Calculations on In3GaSe4 (space group P3m1) with PBE+D3(BJ) yield a formation energy per atom of -0.5 eV atom⁻¹. With PET-OMAD-S (machine-learned potential), we obtain for InHfBaSi2 (space group Cmmm, No. 65) a lowest Γ-point phonon frequency excluding acoustic modes (imaginary reported as negative) of 27.22 1/cm.